| Crystal | System | Method | Remark | Result |
|---|---|---|---|---|
| a-Si3N4 with 4.3 NH2/nm² and 4.3 NH/nm² | (2,4-dimethylpentadienyl)(ethylcyclopentadienyl)ruthenium adsorbed on a full inhibitor layer of acetylacetone (enol) (bound by Hacac + NH2* → C5H7O2* + NH3; 3.4 per nm²), less one molecule per cell,, 1.16 nm² supercell | transition-state theory on optB88-vdW//r2SCAN+rVV10 | not checked against measurements; crowded by its periodic images; one patch of a glass that a learned potential made; the slab has a lower form; with estimated vibrations | molecular desorption activation energy from the local Arrhenius slope at 250 °C 1.06 eV; log10 of the rate constant for non-dissociative desorption in s⁻¹ at 150 °C 6.2; log10 of the rate constant for non-dissociative desorption in s⁻¹ at 250 °C 8.7; log10 of the rate constant for non-dissociative desorption in s⁻¹ at 350 °C 10.3 |
| bare Mo(110) | MoCl5 adsorbed on a full inhibitor layer of 3-hexyne (bound by hexyne → C6H9* + ½ H2; 3.3 per nm²), less one molecule per cell,, 1.54 nm² cell | transition-state theory on r2SCAN+rVV10 | not checked against measurements; with estimated vibrations | molecular desorption activation energy from the local Arrhenius slope at 400 °C 4.93 eV; log10 A (s⁻¹), molecular desorption, 400 °C 18.1; log10 of the rate constant for non-dissociative desorption in s⁻¹ at 250 °C -29.5; log10 of the rate constant for non-dissociative desorption in s⁻¹ at 400 °C -18.9; log10 of the rate constant for non-dissociative desorption in s⁻¹ at 550 °C -12.2 |
| methylated amorphous SiO2 as a model for SiOCH, with 2.8 Si–CH3 nm⁻² and 1.4 OH nm⁻² | C6H6 adsorbed, 1.45 nm² supercell | transition-state theory on HSE06-D3(BJ)//r2SCAN+rVV10 | not checked against measurements; one patch of a glass that a learned potential made; the slab may have a lower form | molecular desorption activation energy from the local Arrhenius slope at 250 °C 0.59 eV; log10 of the rate constant for non-dissociative desorption in s⁻¹ at 150 °C 8.1; log10 of the rate constant for non-dissociative desorption in s⁻¹ at 250 °C 9.4; log10 of the rate constant for non-dissociative desorption in s⁻¹ at 350 °C 10.3; log10 of the rate constant for non-dissociative desorption in s⁻¹ at 450 °C 10.9 |
| clean Cu(111) | bis(cyclopentadienyl)ruthenium adsorbed, 0.88 nm² supercell | transition-state theory on optB88-vdW//r2SCAN+rVV10 | not checked against measurements | molecular desorption activation energy from the local Arrhenius slope at 250 °C 0.58 eV; log10 of the rate constant for non-dissociative desorption in s⁻¹ at 150 °C 8.9; log10 of the rate constant for non-dissociative desorption in s⁻¹ at 250 °C 10.2; log10 of the rate constant for non-dissociative desorption in s⁻¹ at 350 °C 11.1; log10 of the rate constant for non-dissociative desorption in s⁻¹ at 450 °C 11.7 |
| clean Ru(0001) | RuO4 adsorbed on a full inhibitor layer of pivalic acid (bound by tBuCOOH → C5H9O2* + ½ H2; 3.8 per nm²), 1.57 nm² supercell | transition-state theory on rev-vdW-DF2//r2SCAN+rVV10 | not checked against measurements; its electronic state is in doubt; the inhibitors move aside, over an unknown barrier; with estimated vibrations | molecular desorption activation energy from the local Arrhenius slope at 250 °C 4.00 eV; log10 of the rate constant for non-dissociative desorption in s⁻¹ at 150 °C -30.0; log10 of the rate constant for non-dissociative desorption in s⁻¹ at 250 °C -20.8; log10 of the rate constant for non-dissociative desorption in s⁻¹ at 350 °C -14.7 |
| clean W(110) | tetrakis(dimethylamido)zirconium adsorbed on a full inhibitor layer of bis(dimethylamino)dimethylsilane (bound by SiMe2(NMe2)2 → SiC4H12N* + C2H6N*; 1.3 per nm²), less one molecule per cell,, 1.48 nm² supercell | transition-state theory on rev-vdW-DF2//r2SCAN+rVV10 | not checked against measurements; its electronic state is in doubt; with estimated vibrations | molecular desorption activation energy from the local Arrhenius slope at 250 °C 2.14 eV; log10 of the rate constant for non-dissociative desorption in s⁻¹ at 150 °C -1.4; log10 of the rate constant for non-dissociative desorption in s⁻¹ at 250 °C 3.5; log10 of the rate constant for non-dissociative desorption in s⁻¹ at 350 °C 6.8 |
| amorphous HfO2 film surface with an areal OH density of 6.7/nm² | trimethylamine adsorbed, 1.19 nm² supercell | transition-state theory on r2SCAN+rVV10 | not checked against measurements; one patch of a glass that a learned potential made | molecular desorption activation energy from the local Arrhenius slope at 250 °C 1.07 eV; log10 A (s⁻¹), molecular desorption, 250 °C 17.2; log10 of the rate constant for non-dissociative desorption in s⁻¹ at 150 °C 4.4; log10 of the rate constant for non-dissociative desorption in s⁻¹ at 250 °C 6.9; log10 of the rate constant for non-dissociative desorption in s⁻¹ at 350 °C 8.5; log10 of the rate constant for non-dissociative desorption in s⁻¹ at 450 °C 9.7 |
| amorphous Al2O3 film surface with an areal OH density of 7.2/nm² | methanesulfonic acid adsorbed, 1.11 nm² supercell | transition-state theory on r2SCAN+rVV10 | not checked against measurements; one patch of a glass that a learned potential made; the slab has a lower form | molecular desorption activation energy from the local Arrhenius slope at 250 °C 1.43 eV; log10 A (s⁻¹), molecular desorption, 250 °C 18.5; log10 of the rate constant for non-dissociative desorption in s⁻¹ at 150 °C 1.4; log10 of the rate constant for non-dissociative desorption in s⁻¹ at 250 °C 4.7; log10 of the rate constant for non-dissociative desorption in s⁻¹ at 350 °C 6.9; log10 of the rate constant for non-dissociative desorption in s⁻¹ at 450 °C 8.5 |
| wz-CoO(0001) with 5.7 bridging OH nm⁻², as a model of the native oxide on cobalt | bis(ethylcyclopentadienyl)ruthenium adsorbed on a full inhibitor layer of aniline (bound by aniline + OH* → C6H6N* + H2O; 3.6 per nm²), less one molecule per cell,, 1.40 nm² supercell | transition-state theory on optB88-vdW//r2SCAN+rVV10 | not checked against measurements; the reference layer relaxed to a lower form; this method nearly closes the oxide's gap; with estimated vibrations | molecular desorption activation energy from the local Arrhenius slope at 250 °C 1.26 eV; log10 of the rate constant for non-dissociative desorption in s⁻¹ at 150 °C 3.2; log10 of the rate constant for non-dissociative desorption in s⁻¹ at 250 °C 6.1; log10 of the rate constant for non-dissociative desorption in s⁻¹ at 350 °C 8.0 |
| amorphous MoO3 with 4.1 OH per nm² (a model of molybdenum's native oxide) | tetrakis(dimethylamido)hafnium adsorbed on a full inhibitor layer of aniline (bound by aniline + OH* → C6H6N* + H2O; 2.7 per nm²), less one molecule per cell,, 1.46 nm² cell | transition-state theory on r2SCAN+rVV10 | not checked against measurements; one patch of a glass that a learned potential made; with estimated vibrations | molecular desorption activation energy from the local Arrhenius slope at 250 °C 1.73 eV; log10 A (s⁻¹), molecular desorption, 250 °C 20.4; log10 of the rate constant for non-dissociative desorption in s⁻¹ at 150 °C -0.3; log10 of the rate constant for non-dissociative desorption in s⁻¹ at 250 °C 3.7; log10 of the rate constant for non-dissociative desorption in s⁻¹ at 350 °C 6.4 |
| amorphous TiO2 film surface with an areal OH density of 4.1/nm² | tricarbonyl(trimethylenemethane)ruthenium adsorbed on a full inhibitor layer of aniline (bound by aniline + OH* → C6H6N* + H2O; 2.7 per nm²), less one molecule per cell,, 1.46 nm² supercell | transition-state theory on optB88-vdW//r2SCAN+rVV10 | not checked against measurements; one patch of a glass that a learned potential made; with estimated vibrations | molecular desorption activation energy from the local Arrhenius slope at 250 °C 0.80 eV; log10 of the rate constant for non-dissociative desorption in s⁻¹ at 150 °C 8.0; log10 of the rate constant for non-dissociative desorption in s⁻¹ at 250 °C 9.9; log10 of the rate constant for non-dissociative desorption in s⁻¹ at 350 °C 11.1 |
| Cl/Si(100)-(2×1) at one Cl per dimer atom | GeH4 adsorbed, 1.18 nm² supercell | transition-state theory on HSE06-D3(BJ)//r2SCAN+rVV10 | not checked against measurements | molecular desorption activation energy from the local Arrhenius slope at 250 °C 0.07 eV; log10 of the rate constant for non-dissociative desorption in s⁻¹ at 150 °C 12.4; log10 of the rate constant for non-dissociative desorption in s⁻¹ at 250 °C 12.5; log10 of the rate constant for non-dissociative desorption in s⁻¹ at 350 °C 12.6; log10 of the rate constant for non-dissociative desorption in s⁻¹ at 450 °C 12.7 |